First-principles data

Calculations on vanadium (V, which isn't a vacancy) on Zr's site in Pb2ZrTiO6 (space group R3m) with hybrid DFT (HSE06) (remark: the carriers may be the host's own; a charge may not be stable; this method missed its lab check) yield a lowest charge state that is stable of -3 e.

With DFT (r2SCAN), we obtain for interstitial Ag in ZrO2 (space group Pca21) a shortest Ag–O bond length, q = +3 of 1.95 Å and a shortest Ag–O bond length, q = -1 of 2.27 Å.

With DFT (r2SCAN), we obtain for an O atom (bonded to 1 In, 1 Ga and 1 Zn; 3.73 Å from the defect) at an O vacancy (charge +2; the missing O was bonded to 2 Ga and 1 Zn; nearest metals Ga at 2.2 Å, Zn at 2.3 Å, Ga at 2.6 Å, Zn at 3.0 Å and Ga at 3.3 Å) in low-density amorphous InGaZnO4 (5.24 g/cm³) (remark: not checked against measurements; a learned potential made the glass; the structure isn't a minimum in HSE06; includes a lasting rearrangement of the glass; without the cell's charged background, about 0.2 eV higher per unit of positive charge; with the core hole its sign may differ) an O 1s XPS binding energy shift (initial-state approximation) referenced to the mean of all O sites in the defect-free film of -0.03 eV and an initial-state O 1s core-level shift (CLS) from the same atom's binding energy in the pristine structure of -0.06 eV.

Calculations on cleavage of a bond to Cl in SiCl2N(C(CH3)(NCH3))(CH3)* forming SiClN(C(CH3)(NCH3))(CH3)* and Cl* on CoSi(100) terminated by a mixed Co/Si layer with harmonic transition-state theory on RPBE//rev-vdW-DF2 yield a lg(k_fwd/s⁻¹) at 200 °C of 5.0, a lg(k_fwd/s⁻¹) at 300 °C of 6.5, a lg(k_fwd/s⁻¹) at 400 °C of 7.5 and a log10 of the reverse rate coefficient in s⁻¹ per surface site at 300 °C, for unit coverages of the reacting species of 9.8.